{"formula": "LiKTe", "sg": "P4/nmm, tetragonal", "case": "+3% biaxial strain in the (001) plane", "xc": "r2SCAN+D3(BJ)", "computed smallest valence-to-conduction band gap at the same k-point [eV]": 3.161}
{"formula": "Mo₆WC₇", "sg": "Cm, monoclinic", "case": "-1% biaxial strain in the (100) plane", "xc": "GGA-PBE", "lattice constant a [angstrom]": 7.629, "b-axis length [angstrom]": 2.888, "unit cell dimension c [angstrom]": 13.07, "mass density [g/cc]": 9.731, "nearest-neighbor distance averaged over all atoms [angstrom]": 2.176, "shortest W–neighbor distance in the first coordination shell [angstrom]": 2.176}